First-principles data

r2SCAN predicts that one N atom replacing one O atom in a-InGaZnO4 at a reduced density of 5.53 g/cm³ (Fermi level at the conduction band minimum, against ½N2 and ½O2) (remark: a learned potential made the glass; not checked against measurements, and a related check on crystals missed; a single hole may be bound too weakly) has a site-to-site variation (standard deviation) of ΔHf for the defect with charge 0 of 0.17 eV.
HSE06 (relaxed in HSE06) predicts that V_O defect in amorphous In-Zn oxide, In/Zn = 1/3 (Fermi level at the conduction band minimum, against ½O2) (remark: a learned potential made the glass; not checked against measurements; some of its traps are shallow in r2SCAN, and may ionise in a larger cell) has a site-to-site variation (standard deviation) of ΔHf for the defect with charge 0 of 0.34 eV.
r2SCAN predicts that F_i defect in amorphous In-Ga-Zn oxide, cation ratio In:Ga:Zn = 3:1:1 (Fermi level at the conduction band minimum, against ½F2) (remark: a learned potential made the glass; not checked against measurements) has a site-to-site variation (standard deviation) of ΔHf for the defect with charge -1 of 0.26 eV.
HISS predicts that F on O's site in amorphous In-Ga-Zn oxide (In:Ga:Zn = 1:1:2) (Fermi level at the conduction band minimum, against ½F2 and ½O2) (remark: a learned potential made the glass; not checked against measurements; some of its traps are shallow in r2SCAN, and may ionise in a larger cell) has a site-to-site variation (standard deviation) of ΔHf for the defect with charge -1 of 0.78 eV.